Computed values

PBEsol run on cubic NiF₃ (Pm3̄m) finished: mean density of states in a window of roughly ±0.2 eV centred on EF = 1.141 states/eV per atom, mean carrier speed at the Fermi energy = 1.986 10⁵ m/s, polycrystalline shear modulus in the Voigt-Reuss-Hill approximation = 55.61 GPa, Young's modulus (Voigt–Reuss–Hill average) = 143.7 GPa, single-crystal elastic constant C11 = 275.0 GPa, single-crystal elastic constant C12 = 34.81 GPa
HSE06 run on tetragonal BiCu₃ (I4/mmm), constrained to the Ni₃Bi lattice (remark: doubtful: it relaxed to a cell whose proportions differ from the given one's by over 8%) finished: mean density of states in a window of roughly ±0.2 eV centred on EF = 0.253 states/eV per atom, mean carrier speed at the Fermi energy = 9.408 10⁵ m/s
HSE06 run on rhombohedral RhV₃Hf₂ (R3̄m) finished: mean density of states in a window of roughly ±0.2 eV centred on EF = 0.281 states/eV per atom, polycrystalline shear modulus in the Voigt-Reuss-Hill approximation = 82.05 GPa, Young's modulus (Voigt–Reuss–Hill average) = 215.3 GPa, single-crystal elastic constant C11 = 281.1 GPa, single-crystal elastic constant C12 = 128.3 GPa, single-crystal elastic constant C13 = 148.1 GPa
r2SCAN run on hexagonal Ir₆VTi (P6̄m2) finished: mean density of states in a window of roughly ±0.2 eV centred on EF = 0.530 states/eV per atom, polycrystalline shear modulus in the Voigt-Reuss-Hill approximation = 187.4 GPa, Young's modulus (Voigt–Reuss–Hill average) = 472.9 GPa, single-crystal elastic constant C11 = 609.5 GPa, single-crystal elastic constant C12 = 191.3 GPa, single-crystal elastic constant C13 = 182.3 GPa
PBEsol run on orthorhombic Zn₄SeTe₃ (Cmmm) finished: mean density of states in a window of roughly ±0.2 eV centred on EF = 0.438 states/eV per atom, polycrystalline shear modulus in the Voigt-Reuss-Hill approximation = 25.02 GPa, Young's modulus (Voigt–Reuss–Hill average) = 66.89 GPa, Poisson's ratio νH in the Hill approximation = 0.337, isotropic aggregate VP = 3.823 km/s, speed of sound (shear waves, polycrystal) = 1.898 km/s
r2SCAN run on monoclinic InGeBi (Cm) finished: mean density of states in a window of roughly ±0.2 eV centred on EF = 0.404 states/eV per atom, polycrystalline shear modulus in the Voigt-Reuss-Hill approximation = 16.15 GPa, Young's modulus (Voigt–Reuss–Hill average) = 41.94 GPa, Poisson's ratio νH in the Hill approximation = 0.299, isotropic aggregate VP = 2.637 km/s, speed of sound (shear waves, polycrystal) = 1.413 km/s
PBEsol+SOC run on trigonal W₂NbSe₂Te₄ (P3m1) finished: mean density of states in a window of roughly ±0.2 eV centred on EF = 0.445 states/eV per atom
r2SCAN run on tetragonal MnInGe (P4/nmm) finished: mean density of states in a window of roughly ±0.2 eV centred on EF = 0.390 states/eV per atom, electron spin polarization in an energy window around EF = -30.94 %, maximum site-projected spin moment = 3.683 μ_B
LDA run on ZrMoSe2Te2 (P-3m1) (remark: doubtful) finished: mean density of states in a window of roughly ±0.2 eV centred on EF = 0.572 states/eV per atom
PBEsol run on Zr2PtPdGa2 (P-6m2) finished: mean density of states in a window of roughly ±0.2 eV centred on EF = 0.527 states/eV per atom
HSE06 run on orthorhombic CuPtWNb (Pmm2) finished: mean density of states in a window of roughly ±0.2 eV centred on EF = 0.517 states/eV per atom, mean carrier speed at the Fermi energy = 5.046 10⁵ m/s
r2SCAN run on cubic HfTi₃O (Pm3̄m) finished: mean density of states in a window of roughly ±0.2 eV centred on EF = 0.675 states/eV per atom, polycrystalline shear modulus in the Voigt-Reuss-Hill approximation = 80.93 GPa, Young's modulus (Voigt–Reuss–Hill average) = 205.8 GPa, single-crystal elastic constant C11 = 223.3 GPa, single-crystal elastic constant C12 = 113.7 GPa, single-crystal elastic constant C44 = 105.1 GPa